Formula & Space group & Case & Method & Remark & Result \\
\hline
Pb2SeTe & P4/nmm & neutral Te vacancy, 32-atom cell, from the pure elements & LDA & - & E_form 1.95 eV \\
Mo1 Te8 Ti1 W2 & #156 & - & r2SCAN-L & - & density of electronic states g(E) within roughly 0.4 eV on either side of the Fermi level 0.255 states/eV per atom \\
Cd1 Cl4 K2(100) slab & #12 & 5.7-Å-thick slab & r²SCAN & - & theoretical smallest direct gap 4.534 eV \\
S4 Sn1 W1 & - & Cr dopant on a Sn site (CrSn) in a sheet, site fraction 1/6 & BLYP & - & spin polarisation of the electronic states near the Fermi level 0.06 %; total spin magnetic moment of the cell 1.169 μ_B; largest atomic spin magnetic moment 1.723 μ_B \\
Ag2 Cu1 Mg1 & #119 & neutral Ag on the Mg site (AgMg), periodic cell with 36 atoms & r2SCAN+SOC & - & density of electronic states g(E) within roughly 0.4 eV on either side of the Fermi level 0.278 states/eV per atom \\
Ir4 Sn3 Sr2 Zn1 & #115 & neutral Ir on the Sn site (IrSn) (4-fold site), 30-atom supercell, referenced to the pure elements & BEEF-vdW & doubtful: it includes the strain energy of another functional's geometry & E_form 1.09 eV \\
Se2 Te4 W3 & #187 & I dopant on a Se site (ISe), site fraction 1/8 & rVV10 & - & substitution energy 1.34 eV \\
Ba2 Pd1 Sn6(10-10) slab & #164 & 5.9-Å-thick slab & r²SCAN & - & mean nearest-neighbour (NN) spacing 2.934 Å; height difference between the highest and lowest nuclei in the film 4.054 Å; separation of the closest pair of atoms 2.747 Å \\